DFT results

| Formula | Case | Method | Remark | Result |
|---|---|---|---|---|
| overlayer of HfO₂ on (001)-oriented GaAs terminated by gallium atoms | O atom (bonded to 4 Hf at 2.08 to 2.31 Å; 2.8 Å into the amorphous HfO2 from the interface) in a stack | PBEsol ΔSCF on HSE06 geometries | atoms' shifts narrowly missed their lab check; one small model of the interface | core-level shift (CLS) of O 1s from its mean binding energy at interior sites of the amorphous HfO₂ 0.18 eV; initial-state contribution to the O 1s core-level shift relative to the mean line inside the amorphous HfO₂ 0.25 eV; O 1s final-state shift vs. the mean BE inside the a-HfO₂ layer -0.07 eV |
| clean (111) surface of iridium | O atom (in C4MoO4; bonded to C; O-C 1.17 Å; one of 2 alike) of reacted Mo(CO)6 (split into C4MoO4 (on Ir) and 2 × CO (on Ir)), surface coverage 0.98 nm⁻² | RPBE ΔSCF on r2SCAN+rVV10 geometries | not checked against measurements; other products may be lower | O 1s XPS chemical shift (work function of the adsorbate-free surface added) from O bound to C in gas-phase molybdenum hexacarbonyl -3.36 eV |
| InGaZnO₄ in the amorphous state | O atom (neighbours Ga at 1.86 Å (which has 5 O), Ga at 1.88 Å (5 O), Zn at 1.89 Å (4 O); 2.9 Å from the defect) at an O vacancy holding one H (charge -1; as H on metal; the missing O was bonded to 1 In, 2 Ga and 1 Zn; nearest metals Zn at 1.8 Å, Ga at 2.2 Å, Ga at 2.4 Å, In at 2.5 Å and Ga at 2.9 Å) | LAK ΔSCF on r2SCAN geometries | not checked against measurements; a learned potential made the glass; it may ionize in a larger cell; metals trap two of the electrons, and in HSE06 such forms are almost never as stable as charge +1; includes a lasting rearrangement of the glass; without the cell's charged background, about 0.2 eV higher per unit of positive charge | oxygen 1s core-level binding energy minus its mean value in the film without defects -0.28 eV |
| TiN(001)/m-HfO₂(010)/TiN(001) stack | O atom (bonded to 2 Hf at 1.99 to 2.01 Å and 1 Ti at 2.36 Å; 2.0 Å from the defect's centre; 2.3 Å into the monoclinic HfO2(010) from the electrode's outer plane) at an O vacancy (4.2 Å into the monoclinic HfO2(010) from the electrode's outer plane) in a stack | r2SCAN ΔSCF | atoms' shifts narrowly missed their lab check; one small model of the interface; the stack has a lower, rebuilt form; atoms move off their sites | O 1s core-level shift (CLS) referenced to the same atom in the defect-free cell 0.23 eV |